| Formula | Case | Theory | Effective coordination number around O | Mean O bond length [angstrom] | Effective coordination number around N | Mean N bond length [angstrom] |
|---|---|---|---|---|---|---|
| nonpolar orthorhombic Pbcn Hf₀.₅Zr₀.₅O₂ co-doped with 12.5% Ta on the cation sublattice and 6.25% N on the anion sublattice | unstressed, disorder represented by a single Hf₁₄Zr₁₄Ta₄O₆₀N₄ quasirandom cell | r2SCAN+rVV10 | 2.9 | 2.082 | 2.6 | 2.001 |